Simulation summary

Tb2Ni5C3 (P4/mbm)
functional: r²SCAN
shear modulus: 76.2 GPa
Young's modulus: 199 GPa
Poisson ratio: 0.31
density: 8.45 g/cm³
hydrostatic bulk modulus: 168 GPa
universal anisotropy index: 0.62

HfTiN (P3m1)
functional: r²SCAN
shear modulus: 84.7 GPa
Young's modulus: 219 GPa
Poisson ratio: 0.29
density: 9.52 g/cm³
hydrostatic bulk modulus: 174 GPa
universal anisotropy index: 3.5